crystal	method	remark	0 K thermochemical threshold energy [eV]
dissociative electron capture by gaseous TiCl4(OH2) to form the TiCl4⁻ anion and neutral H2O	PBE0-D3(BJ)//ωB97X-D3(BJ)	not checked against measurements	-2.54